DFT (PBEsol) gives a neutral Liᵢ center in Na₂PdO₃ (C2/m) (36 atoms per supercell, pure elements as reference) (remark: doubtful: the cell isn't fully relaxed) a formation energy of -0.17 eV.

r²SCAN+rVV10 predicts that a neutral Vac_Ag center in Ba₂CoAgN (P4/mmm) (30 atoms per supercell, pure elements as reference) has a formation energy of 0.30 eV.

MACE-MPA-0 (machine-learned potential) predicts that a neutral Vac_C center in HfZrC (P3m1) (27 atoms per supercell, pure elements as reference) has a formation energy of 2.41 eV.

hybrid DFT (HSE06) gives a neutral Br-on-Hg antisite (site 3 of 3) in Hg5O4Br2 (Ibam) (44-atom cell, from the pure elements) (remark: doubtful: it includes the strain energy of another functional's geometry) a formation energy of 2.48 eV.

hybrid DFT (HSE06) predicts that a neutral Vac_La center in La₃Ru₂ (R-3c) (supercell of 30 atoms, under lanthanum-rich conditions) (remark: doubtful: it includes the strain energy of another functional's geometry) has a formation energy of 2.85 eV.

MACE-MPA-0 (machine-learned potential) gives a neutral H interstitial in Cs2TiP2 (Ibam) (30-atom cell, from the pure elements) a formation energy of -0.07 eV.

OFR2 predicts that a neutral Vac_Sr center in SrPd₃Si (P4/nmm) (40 atoms per supercell, pure elements as reference) (remark: doubtful: it includes the strain energy of another functional's geometry) has a formation energy of 4.25 eV.

MACE-MPA-0+D3(BJ) (machine-learned potential) gives a neutral Vac_O center (site 3 of 3) in Ba₂Lu₂O₅ (Ima2) (36 atoms per supercell, pure elements as reference) a formation energy of 5.04 eV.

DFT (r2SCAN) predicts that a neutral P interstitial in CaMgCu2P2 (P-3m1) (24-atom cell, from the pure elements) has a formation energy of 2.12 eV.

DFT (PBEsol) predicts that a neutral Vac_Co center (site 2 of 3) in CrCo₇ (P-6m2) (supercell of 24 atoms, under cobalt-rich conditions) (remark: doubtful) has a formation energy of 2.17 eV.

SevenNet-0 (machine-learned potential) gives a neutral Vac_Ta center in CaTaGe (P4/nmm) (24 atoms per supercell, pure elements as reference) a formation energy of 1.12 eV.

PET-OMAD-S (machine-learned potential) predicts that a neutral Au-on-Zr antisite in Zr3Pt2AuAl3 (P31m) (54-atom cell, from the pure elements) has a formation energy of 1.68 eV.

DFT (r2SCAN) predicts that a neutral Iᵢ center in Ca₂AsI (R-3m) (28 atoms per supercell, pure elements as reference) has a formation energy of 1.53 eV.

DFT (PBEsol) predicts that a neutral Cᵢ center in ScCoNiGe₂ (I-4m2) (25 atoms per supercell, pure elements as reference) has a formation energy of 2.05 eV.

SevenNet-0 (machine-learned potential) gives a neutral Sb vacancy (site 1 of 2) in In3NPSb (Cm) (36-atom cell, from the pure elements) a formation energy of -0.18 eV.

PBEsol+D3(BJ) gives a neutral Ga_Al center (site 4 of 4) in Ga₄Al₄N₇P (Cm) (32 atoms per supercell, pure elements as reference) (remark: doubtful: it includes the strain energy of another functional's geometry) a formation energy of 1.67 eV.

r²SCAN+D3(BJ) predicts that a neutral Y vacancy (6-fold site) in Y4GaN3 (P63/mmc) (48-atom cell, from the pure elements) has a formation energy of 5.04 eV.

optB86b-vdW gives a neutral Bi-on-Mg antisite in Mg4Bi3 (I-43d) (28-atom cell, Bi-rich) (remark: doubtful: it includes the strain energy of another functional's geometry) a formation energy of 0.29 eV.

DFT (r2SCAN) predicts that a neutral Mg vacancy in Ca3MgO4 (Pmmm) (32-atom cell, from the pure elements) has a formation energy of 7.85 eV.

WC gives a neutral Vac_As center in AlB₂PAs₂ (Imm2) (30 atoms per supercell, pure elements as reference) (remark: doubtful: it includes the strain energy of another functional's geometry) a formation energy of 4.36 eV.

PET-OMAD-S (machine-learned potential) gives a neutral Vac_Al center (site 4 of 4) in ordered In₀.₂Al₀.₈As₀.₄Sb₀.₆ (Cm) (30 atoms per supercell, pure elements as reference) a formation energy of 2.49 eV.

hybrid DFT (HSE06) gives a neutral Vac_Al center (6-fold site) in Ir₂Al₃ (P-3m1) (supercell of 45 atoms, under aluminum-rich conditions) (remark: doubtful: it includes the strain energy of another functional's geometry) a formation energy of 3.55 eV.

DFT (r2SCAN) gives a neutral Cuᵢ center in LaCu₂Zn₂ (I4/mmm) (25 atoms per supercell, pure elements as reference) a formation energy of 0.78 eV.

MS0 predicts that a neutral Nᵢ center in ordered Hf₀.₅Zr₀.₅As₀.₅P₀.₅ (R3m) (28 atoms per supercell, pure elements as reference) (remark: doubtful: it includes the strain energy of another functional's geometry) has a formation energy of 0.60 eV.

DFT (r2SCAN) predicts that a neutral Vac_Si center (site 2 of 8) in TiPt₄Pd₃Si₈ (Pm) (32 atoms per supercell, pure elements as reference) has a formation energy of 0.90 eV.

GAM predicts that a neutral Vac_B center (4-fold site) in IrB₃ (P-6m2) (supercell of 72 atoms, under iridium-rich conditions) (remark: doubtful) has a formation energy of 1.21 eV.

r²SCAN+rVV10 gives a neutral Crᵢ center in W₂CrS₄Se₂ (P3m1) (36 atoms per supercell, pure elements as reference) (remark: doubtful: the cells may be in different spin or electronic states, so their differences needn't come from the stated change) a formation energy of 0.83 eV.

DFT (r2SCAN) predicts that a neutral Vac_Mo center (site 3 of 4) in Zr₄Mo₄CN₇ (Pm) (32 atoms per supercell, pure elements as reference) has a formation energy of 0.97 eV.

hybrid DFT (HSE06) gives a neutral Vac_S center (site 4 of 8) in ZrWMo₂S₈ (P3m1) (36 atoms per supercell, pure elements as reference) (remark: doubtful: it includes the strain energy of another functional's geometry) a formation energy of 3.35 eV.

TPSS predicts that a neutral S interstitial in Cd6SSe2Te3 (P-4m2) (24-atom cell, from the pure elements) (remark: doubtful: it includes the strain energy of another functional's geometry) has a formation energy of 1.13 eV.

DFT (PBEsol) predicts that a neutral Vac_F center (site 2 of 3) in AgRhF₅ (C2/c) (28 atoms per supercell, pure elements as reference) has a formation energy of 2.79 eV.

DFT (r2SCAN) predicts that a neutral Vac_Sn center (site 3 of 3) in ordered Sn₀.₁₈₇₅Ge₀.₇₅Si₀.₀₆₂₅ (P3m1) (48 atoms per supercell, pure elements as reference) has a formation energy of 2.26 eV.